Calculated properties

## amorphous HfO2–crystalline HfAlN2 interface, with 2 interfacial O atoms per nm²
r2SCAN results
remark: a learned potential made the glass
vacuum work function of the separated metal slab: 4.253 eV
unrelaxed work of separation: 4.153 J/m^2